Calculated properties

We ran r²SCAN on Fe$_{2}$GeS$_{4}$ (space group I-4, no. 82) and found that its bulk modulus is 46 GPa.

When RuSb$_{2}$S (space group P2$_{1}$/c, no. 14) is calculated with r²SCAN, the shear modulus is 58 GPa and the Young's modulus is 142 GPa.

We ran r²SCAN, harmonic on PrNi$_{2}$B$_{2}$C (space group I4/mmm, no. 139) (element: Ni) and found that its root-mean-square displacement of Ni along one axis at 298 K by r2SCAN is 0.07 Å.

When BaInP$_{2}$N$_{5}$ (space group P2$_{1}$2$_{1}$2$_{1}$, no. 19) is calculated with HSE06, the computed least direct gap is 3.77 eV.

When cubic Hf3N4 (space group I-43d) is calculated with r²SCAN's bands fitted to HSE06's (with spin-orbit coupling), the band gap of the bands used, in HSE06 with spin-orbit coupling is 1.83 eV.

When La$_{8}$Pt$_{3}$Te$_{5}$ (space group R-3m, no. 166) is calculated with r²SCAN, the ratio of the second-greatest to the greatest of the three principal plasma energies is 0.90, the share of sunlight that a flat surface absorbs is 64 %, the transmittance of daylight through a film 10 nm thick is 65 %, the plasmonic quality −ε1/ε2 at 633 nm is 0.00, the reflectance at 633 nm is 20 % and the contrast of the reflectance between polarisations at 633 nm is 1 points.

When CaGe(BF$_{4}$)Cl$_{3}$ (space group R-3, no. 148) (gap: G0W0) is calculated with G₀W₀@r²SCAN, the computed least direct gap by G0W0, before the exciton is 6.80 eV.

We ran the RPA on the rivals' mixture (on r²SCAN's orbitals) on MgSb$_{2}$Te$_{4}$ (space group R-3m, no. 166) and found that its energy above the rivals' mixture by the RPA is 21 meV per atom.